Mo (bcc) sigma-5 (210)[001] symmetric tilt boundary containing Pd, substituted for the most compressed Mo atom, one solute atom per 0.89 nm² of grain boundary / DFT-r2SCAN (remark: this method missed its lab check) / segregation energy relative to a substitutional site in bulk Mo (negative = favorable segregation): -0.78 eV